In2O(PO4) in P-1
functional: G0W0 from r²SCAN
theoretical difference between the direct and fundamental G0W0 band gaps without excitonic effects: 0.20 eV

orthorhombic yttrium trifluoride in Pnma
functional: G0W0 from r²SCAN
theoretical difference between the direct and fundamental G0W0 band gaps without excitonic effects: 0.00 eV

MgAl2GeN4 in Pmn21
functional: G0W0 from r²SCAN
theoretical difference between the direct and fundamental G0W0 band gaps without excitonic effects: 0.00 eV

Hg2Cd2ZnSe5 in C2
functional: G0W0 from r²SCAN
theoretical difference between the direct and fundamental G0W0 band gaps without excitonic effects: 0.00 eV

Sr5Ga6O14 in P21/c
functional: G0W0 from r²SCAN
theoretical difference between the direct and fundamental G0W0 band gaps without excitonic effects: 0.02 eV

C17H17O2N in P-1
functional: G0W0 from r²SCAN
theoretical difference between the direct and fundamental G0W0 band gaps without excitonic effects: 0.22 eV

calcium pyrovanadate in P-1
functional: G0W0 from r²SCAN
theoretical difference between the direct and fundamental G0W0 band gaps without excitonic effects: 0.04 eV

CsDyCdSe3 in Cmcm
functional: G0W0 from r²SCAN
remark: 4f levels left out
theoretical difference between the direct and fundamental G0W0 band gaps without excitonic effects: 0.00 eV

RbZnCl3 in Cmc21
functional: G0W0 from r²SCAN
theoretical difference between the direct and fundamental G0W0 band gaps without excitonic effects: 0.00 eV

Be2(BO3)F in R-3c
functional: G0W0 from r²SCAN
theoretical difference between the direct and fundamental G0W0 band gaps without excitonic effects: 0.00 eV

Li4(OH)3Br in P21/m
functional: G0W0 from r²SCAN
theoretical difference between the direct and fundamental G0W0 band gaps without excitonic effects: 0.00 eV

monocalcium aluminate in P21/m
functional: G0W0 from r²SCAN
theoretical difference between the direct and fundamental G0W0 band gaps without excitonic effects: 0.00 eV

Ba3Sr4O7 in Immm
functional: G0W0 from r²SCAN
theoretical difference between the direct and fundamental G0W0 band gaps without excitonic effects: 0.02 eV

Cs3YF6 in I4/mmm
functional: G0W0 from r²SCAN
theoretical difference between the direct and fundamental G0W0 band gaps without excitonic effects: 0.04 eV

BeAl2SiN4 in I-42m
functional: G0W0 from r²SCAN
theoretical difference between the direct and fundamental G0W0 band gaps without excitonic effects: 0.00 eV